crystal; method; result
oxygen on a monolayer of Co on Ni(111) at +1.5% strain; the mean of r2SCAN and BEEF-vdW; "O adsorption energy at 1/4 ML -2.73 eV; energy of swapping the top two layers under oxygen 0.057 eV/atom"
O-covered Rh–Ir–Rh(111) surface under a strain of +1%; BEEF-vdW (VASP); "O adsorption energy at 1/4 ML -1.73 eV; O adsorption energy from 1/4 to 1/2 ML -1.31 eV"
oxygen on a monolayer of Ir on Pt(111); the mean of r2SCAN and BEEF-vdW; "O adsorption energy at 1/4 ML -2.19 eV; change in work function at 1/4 ML 0.10 eV; energy of swapping the top two layers under oxygen 0.19 eV/atom"
O/Rh/Rh/Ru(0001) at +1.4% strain; the mean of r2SCAN and BEEF-vdW; "O adsorption energy at 1/4 ML -2.19 eV; O adsorption energy from 1/4 to 1/2 ML -1.45 eV; energy of swapping the top two layers under oxygen 0.00 eV/atom"